First-principles data

HISS predicts that a Si dangling bond (backed by three Si, a centre of the Pb family) near the interface of Si(110)/SiO₂ interface (0.9 Å into the Si from interface 1, total charge 0, reaction: Si• + H2S → Si-SH + H) (remark: one path at one site in one model; the bonds that change differ from those named; the released atom ends up bonded, not free; not checked against measurements) has a transition-state energy, ETS, with the bare neutral dangling bond and H₂S in the gas phase as the energy zero of 1.34 eV. hybrid DFT (HSE06) gives In on Ga's site next to Li on Ga's site in wurtzite GaN (P63mc) (charge 0, spin 1, about C1 symmetry, nucleus: Ga with 4 N at 1.93 to 1.95 Å, 3.32 Å from the atom with the most spin) a ⁶⁹Ga nuclear quadrupole coupling eQV_zz/h of 13.0 MHz, a η_EFG of 0.18, a spin density integrated over the atom's Voronoi cell of -0.005 electrons, a s contribution to the site's PAW-sphere spin magnetisation of -0.006 electrons, a net p-electron spin within the atom's projector augmented-wave sphere of -0.009 electrons and a d-orbital spin population in the atom's PAW sphere of 0.009 electrons.